| Crystal | Space group | System | Functional | Remark | Theoretical E_g [eV] | lab value |
|---|---|---|---|---|---|---|
| orthorhombic Zn₂NiPd | #47 | - | PBE | - | 0.00 | - |
| SnPbS2 | P21/m | 4 + 4 superlattice | HSE06@PBE | - | 1.38 | SnPbS2 (Pnma): optical gap 1.05 eV |
| WSSe | - | two-dimensional crystal, bilayer, parallel stacking, S over W | HSE06@PBE | - | 1.56 | - |
| ZrTaMo | Cmmm | 1 + 1 superlattice | r²SCAN | - | 0.00 | - |
| monoclinic Bi₂Sn₂Ni₃ | #8 | - | r²SCAN | - | 0.00 | - |
| cubic WMnSr₂O₆ | #225 | - | HSEsol | doubtful: the step to a band edge, which was taken from another method's bands, may not hold here | 0.32 | - |
| tetragonal ordered Ba₀.₅Sr₀.₅ZrO₃ | #123 | 1/1 SL | HSE06 | - | 4.72 | - |
| InScN2 | P3m1 | - | PBE0 | - | 3.21 | - |
| orthorhombic SnSi₂Ge₃ | #44 | - | HSE06 | - | 0.81 | - |
| tetragonal VTiO₄ | #113 | 2/2 SL | PBE+U | - | 1.20 | - |
| InYCl₂ | - | two-dimensional crystal | LDA | - | 0.00 | - |
| MoWGe2Si2 | P4mm | 1 + 1 superlattice | PBEsol | - | 0.00 | - |